Calculated properties

| Compound | Case | Functional | Remark | Result |
|---|---|---|---|---|
| amorphous Si<sub>2</sub>N<sub>2</sub>O terminated with 1.7 NH<sub>2</sub>, 3.4 OH and 3.4 NH groups per nm² | etch step (*N)(*O)2Si(NH2) + H2O(g) → (*N)(*O)Si(NH2)(OH) + *OH (H2O breaking the Si-O back bond), Si site, starting coordination 2 O (1.63, 1.64 Å) + 2 N (1.71, 1.72 Å), rupture of the 1.63 Å bond, lateral cell area 1.18 nm² | HSE06-D3(BJ)//r²SCAN+rVV10 | r2SCAN+rVV10 missed its lab check on barriers; a higher saddle may lie on the way; its edge-sharing tetrahedra may be unusually reactive; one patch of a glass that a learned potential made; one site of one small amorphous model; the surface is metastable, as it has a lower form | activation barrier (from the adsorbed state) 1.64 eV; transition-state energy (relative to the separated reactants) 0.77 eV; reverse barrier 0.45 eV |
| hydrogen-passivated (2×1) reconstruction of the germanium (001) surface, outside the reaction site | reaction CH3* + H* → CH4(g) (recombinative desorption) at facing atoms of two dimer rows (Ge-CH3 and Ge-H), slab model with a 2.56 nm² lateral cell | HSE06-D3(BJ)//r²SCAN+rVV10 with a ωB97M-V cluster correction | r2SCAN+rVV10 missed its lab check on barriers | activation barrier 2.95 eV |
| rutile-structured GeO<sub>2</sub> (110) surface without adsorbates | etch step COF2(g) → COF (on 1 O) + F (on 1 Ge) (COF2 breaking its C-F bond), simulation box with 1.07 nm² in-plane area | RPBE//r²SCAN+rVV10 | not checked against measurements; sensitive to the slab's thickness | activation barrier (from the adsorbed state) 0.69 eV; transition-state energy (relative to the separated reactants) 0.83 eV; reverse barrier 1.37 eV; overall barrier (largest rise from any state to a later one) 0.83 eV |
| non-crystalline HfAl<sub>2</sub>O<sub>5</sub> | reaction Hf-O + H2 → Hf-H + H-O of one molecule with one Hf-O bond, single representative site, r(Hf–O) = 2 Å, 7 O on the attacked Hf, 1 Al + 2 Hf on the leaving O, angles to the bond 103°/121° | rev-vdW-DF2 on r²SCAN+rVV10 geometries | barely checked against measurements; a learned potential made the glass; probably about 0.2 eV too low, to judge by coupled cluster on molecules; the search is unsure in glasses with a metal; includes the molecule's move from another atom, where it may react more easily; the attacked bond doesn't fully break | activation barrier (from the molecule's lowest state beside the bond) 1.43 eV |
| α-cristobalite SiO2(101) with 4.9 OCH3 per nm² | etch step (*O)3Si(OCH3) + HF(g) + NH3(g) → (*O)2SiF(OCH3) + *OH + NH3(g) (HF breaking the Si-O back bond, with NH3 as the proton's relay), 1.63 nm² cell | RPBE//r²SCAN+rVV10 | r2SCAN+rVV10 missed its lab check on barriers | activation barrier (from the adsorbed state) 1.53 eV; transition-state energy (relative to the separated reactants) 1.22 eV; reverse barrier (from the adsorbed products) 0.00 eV |
| non-crystalline HfSiO<sub>4</sub> | reaction Si-O + NH3 → Si-NH2 + H-O of one molecule with one Si-O bond, attack on Si with 4 O ligands, at one bond of length 1.59 Å selected for a low TS, leaving O attached to 1 Si and 1 Hf at 117° relative to the bond | PBE0-D3(BJ) on r²SCAN+rVV10 geometries | barely checked against measurements; a learned potential made the glass; other bonds change too; probably about 0.2 eV too low, to judge by coupled cluster on molecules; the search is unsure in glasses with a metal; includes the molecule's move from another atom, where it may react more easily; the attacked bond doesn't fully break | activation barrier (from the molecule's lowest state beside the bond) 1.68 eV |
| fluorinated monoclinic ZrO2(-111), with 18.0 F per nm² | ligand transfer F* + TiCl4 → Cl* + TiFCl3, which hands Cl to a top Zr atom (originally bonded to 5 F and 3 O; already with 2 Cl in place of as many F), 1.33 nm² cell | RPBE//r²SCAN+rVV10 | r2SCAN+rVV10 missed its lab check on barriers; a ligand has nearly transferred in the adsorbed state; a lower path may exist; other bonds change too; the saddle covers only part of the step; the starting surface has a lower form; the surface is metastable, as it has a lower form | activation barrier (from the adsorbed state) 0.97 eV |
| dimerized Si(100)-(2×1) with one terminal Si-F bond per dimer atom | etch step (*Si)2(*SiF)SiF → the surface without it + SiF2(g) (SiF2 leaving, with its neighbour's F; biaxially strained by +2%), simulation box with 1.23 nm² in-plane area | rev-vdW-DF2//r²SCAN+rVV10 | r2SCAN+rVV10 missed its lab check on barriers; for the first to leave a perfect terrace | activation barrier 4.27 eV; reverse barrier (from an intermediate) 0.45 eV; overall barrier (largest rise from any state to a later one, desorption included) 4.62 eV |